Calculated properties

We ran rev-vdW-DF2 on SiCl2OC(CH3)(CHC(CH3)(O)) adsorbed on Co/Si-terminated CoSi2(110) (remark: this method missed its lab check) and found that its formation energy (against CH4(g), H2O(g), SiH4(g), HCl(g) and H2(g)) is 0.92 eV. We ran hybrid DFT (HSE06) on a pair made of a lattice vacancy and interstitial H (V<sub>Ge</sub>–H<sub>i</sub>) in Ge (at the measured lattice, charge -2, spin 1/2, about Cs symmetry, nucleus: Ge with 3 Ge at 2.47 to 2.54 Å and 1 H at 2.64 Å, with the most spin, mean of 2 alike) (remark: probably depends on the cell's size; sensitive to the k-mesh; the isotropic part lacks core polarization) and found that its isotropic ⁷³Ge hyperfine coupling a is -173 MHz and its axial ⁷³Ge hyperfine coupling b (A∥ = a + 2b) is -6.93 MHz. We ran r2SCAN+rVV10 on the band of the rock of NH2 bonded to Si (the lower in wavenumber of 2 such; 2 modes per cell) at the reacting site after the step N-H* + HfCl4 → N-HfCl3* + HCl on β-Si<sub>3</sub>N<sub>4</sub>(10-10) surface terminated with 4.5 NH<sub>2</sub> and 4.5 NH per nm² (1.3 nm² cell) (remark: not checked against measurements; the product may have lower forms; less sure, as it couples to atoms that were held) and found that its infrared intensity (per cell, field normal to the surface) is 8.5 km/mol. When a Zn atom (bonded to 5 O at 1.95 to 2.50 Å) in amorphous In-Ga-Zn oxide (In:Ga:Zn = 2:1:3) (defect-free, quenched sample 4) is calculated with LAK on r2SCAN geometries (remark: such values missed their lab check; a learned potential made the glass), the quadrupole coupling C_Q of ⁶⁷Zn is 17.9 MHz.